{"formula": "AlTi2N", "sg": "P63/mmc", "case": "Al vacancy diffusion, diffusion of a constituent element", "xc": "r2SCAN", "relaxation volume Ω_rel of the lowest-energy state [Å³]": 0.0, "defect relaxation volume in the saddle-point configuration [Å³]": 2.3}
{"formula": "Ti2N (dititanium nitride)", "sg": "P42/mnm", "case": "point defect H_i, ground-state configuration, H adjacent to 4 Ti", "xc": "r2SCAN", "remark": "rough, from a coarse k-mesh", "defect relaxation volume [Å³]": 0.7}